Computed values

When Hf2Nb4B2C3 [C2] is calculated with PET-OMat-S (machine-learned potential), the energy of formation is -0.7 eV/atom.
When SiGe2N4 [I-42d] is calculated with MACE-MPA-0 (machine-learned potential), the energy of formation is -0.4 eV/atom.